First-principles data

Calculations on Mn2KF5 (Cmmm) with r²SCAN+U yield a volume of 14 Å³ per atom.

Calculations on Na2Cd3SnO6 (C2/m) with r²SCAN yield a volume of 12 Å³ per atom.

With LDA, we obtain for VTa2Si2 (P4/mbm) a volume of 14 Å³ per atom.

Calculations on Al28In2Ru15Co15 (P4/mmm) with r²SCAN yield a volume of 13 Å³ per atom.